Simulation summary

hexagonal molybdenum(IV) selenide [P63/mmc] by derived from a calculation of effective masses (r2SCAN on HSE06+D3's structure, without spin-orbit coupling) -> mean electron mass within the layers in r2SCAN 0.67 mₑ